Simulation summary

- Ti2BiAlO6 [P4/mmm], at 7.5 GPa: DFT (r2SCAN) cell length a 3.856 Å, unit-cell parameter c 7.723 Å, theoretical density 6.185 g/cm3, average nearest-neighbor distance 2.075 Å, minimum first-shell distance around Ti 1.898 Å, maximum first-shell bond length around titanium 1.964 Å
- In2SeS [R3m], at 6 GPa: PBE+D3(BJ) cell length a 3.804 Å, unit-cell parameter c 23.09 Å, theoretical density 5.863 g/cm3, average nearest-neighbor distance 2.538 Å, minimum first-shell distance around S 2.496 Å, maximum first-shell bond length around sulfur 2.496 Å
- MoNbN₂ [P6̄m2]: DFT (PBE) cell length a 2.956 Å, unit-cell parameter c 5.502 Å, theoretical density 8.647 g/cm3, average nearest-neighbor distance 2.184 Å, minimum first-shell distance around Mo 2.176 Å, maximum first-shell bond length around molybdenum 2.176 Å
- Cu₂GaAlO₄ [P2/m], external pressure of 7.5 GPa: DFT (PBE) cell length a 5.028 Å, b 2.893 Å, unit-cell parameter c 5.941 Å, theoretical density 5.762 g/cm3, average nearest-neighbor distance 1.877 Å, minimum first-shell distance around O 1.853 Å